Computed values

We ran PET-OMat-S (machine-learned potential) on cubic Ru-Fe-Ta compound Ru$_2$FeTa (space group Fm$\bar{3}$m, No. 225) and found that its formation energy from the elements is -0.16 eV/atom.
When WCo7 (space group P4/mmm) is calculated with DFT-PBEsol, the formation energy from the elements is 0.00 eV/atom.
When tetragonal Mn$_3$S$_2$Se (space group I$\bar{4}$m2, No. 119) (spins ferromagnetic) is calculated with revPBE, the formation energy from the elements is -0.59 eV/atom.
We ran DFT-PBE on Ba6MnBi5 (space group Pmmn) and found that its formation energy from the elements is -0.71 eV/atom.
We ran PET-MAD-S 1.6+D3(BJ) (machine-learned potential) on InGa5Te6 (space group Cm) and found that its formation energy from the elements is -0.44 eV/atom.
Experimentally, ZrO2 (phase not stated) has a formation enthalpy of -1098 kJ/mol (298.15 K). When ZrO2 (space group C2/m) is calculated with DFT-PBE, the formation energy from the elements is -3.41 eV/atom.
When Mg2CuO3 (space group Immm) is calculated with DFT-PBEsol (remark: doubtful: it includes the strain energy of another functional's geometry), the formation energy from the elements is -2.05 eV/atom.
When orthorhombic ordered Ba$_{0.5}$Ca$_{0.5}$ZrO$_3$ (space group Pmm2, No. 25) is calculated with DFT (LDA), the formation energy from the elements is -3.64 eV/atom.